Computed values

* Ga2InAs3 (1 1 0) (space group #36), 8.0 Å film: PET-OMAD-S (machine-learned potential) E_surf 0.52 J/m²